Calculated properties

AlInO3 (space group P63/mmc), (10-10) in-plane biaxial strain of +2%, no out-of-plane cell relaxation
functional: LDA
elastic strain energy: 11.45 meV atom⁻¹
mean in-plane normal stress in the tension-positive convention: 8.717 GPa

Si5P6O25 (space group R-3), (0001) in-plane biaxial strain of +3.6%, no out-of-plane cell relaxation
functional: PBE
remark: doubtful
elastic strain energy: 16.48 meV atom⁻¹